Simulation summary

| formula | case | theory | remark | result |
|---|---|---|---|---|
| OH-terminated amorphous SiO2 (4.1 OH nm⁻²) | reaction O-H* + Ir(acac)3 → O-Ir(acac)2* + Hacac (Ir(acac)3 = tris(acetylacetonato)iridium) at a full inhibitor layer of (dimethylamino)trimethylsilane (bound by SiMe3(NMe2) + H* → SiC3H9* + C2H7N; 2.8 per nm²), 1.45 nm² surface unit cell | rev-vdW-DF2//r2SCAN+rVV10 | not checked against measurements; from a constrained structure, not a true saddle; one patch of a glass that a learned potential made; the slab has a lower form | transition-state energy (relative to the separated reactants) 4.22 eV |
| layered hexagonal (held flat) GaN with Sc on 8.33% of the cation sites | clamped to the wurtzite phase's (0001) plane at -1% biaxial strain, one quasi-random Ga44Sc4N48 cell | r2SCAN+rVV10 | not checked against measurements | energy relative to the wurtzite film 570.0 meV per formula unit |